First-principles data

| Formula | Space group | System | experimental value | Theory | Remark | Result |
|---|---|---|---|---|---|---|
| Zn3Cu2Ca | No. 191 | - | - | GAM | - | computed E_g 0.00 eV |
| Al2S2BrI | Pmm2 | - | - | rVV10 | - | conduction-band effective mass 0.45 m_0 |
| AlIn2P2As | No. 156 | - | - | GGA-PBEsol | - | min. optical phonon freq. at Γ (imag. as negative) 48.31 cm^-1 |
| Pt2ZrS2Te4 | No. 156 | at a pressure of 0.5 GPa | - | M06-SX | - | N(E) within ~0.2 eV of E_F 0.160 states/eV per atom |
| Pb4SSe2Te | P2/m | -1.6% biaxial strain in the (001) plane | - | PET-OMat-S (machine-learned potential) | - | min. optical phonon freq. at Γ (imag. as negative) -49.65 cm^-1 |
| BiCr2AgCl8 | No. 97 | - | - | r2SCAN+rVV10 | not the ground state | largest on-site spin moment 3.548 Bohr magnetons |
| SnTaZrS6 | No. 156 | at a pressure of 1 GPa | - | rVV10 | - | N(E) within ~0.2 eV of E_F 0.302 states/eV per atom |
| YScIn2N4 | I4/mmm | at 8 GPa | - | PET-OMAD-S (machine-learned potential) | - | min. optical phonon freq. at Γ (imag. as negative) 107.1 cm^-1 |
| ZnAg2MgBa | No. 44 | - | - | HSE | - | N(E) within ~0.2 eV of E_F 0.419 states/eV per atom |
| CaCO3 | Imm2 | - | CaCO3 (phase not stated): formation enthalpy -1207.1 kJ/mol (298 K, polymorph not named, listed separately from calcite) | GGA-PBEsol | - | formation energy per atom -2.30 eV/atom |
| Ga3Pd2La | No. 191 | lattice parameters set to LaCu2Ga3 values | - | LAK | - | N(E) within ~0.2 eV of E_F 0.415 states/eV per atom |
| TiMgN2 | No. 166 | at a pressure of 4.5 GPa | - | HSE | - | computed E_g 1.28 eV |
| ordered Cd0.5Mg0.5S | No. 31 | +1.2% uniaxial deformation along [001] | - | GGA-PBEsol | without LO-TO splitting | ω_max(Γ) 347 cm^-1 |
| Ag2ZnSiS2Se2 | Fmm2 | - | - | HSE | - | computed E_g 1.60 eV |
| GaInPoSe2 | No. 9 | - | - | GGA-PBEsol | - | G_Hill 11.54 GPa; Young's modulus E in the Hill approximation 28.62 GPa; Poisson's ratio ν_H in the Hill approximation 0.241; longitudinal sound velocity v_l (polycrystalline) 2.400 km/s; S-wave velocity of the polycrystalline material 1.403 km/s |
| Mo2ZrSi6 | No. 21 | - | - | MS1 | - | average volume per atom 14.3 Å^3/atom |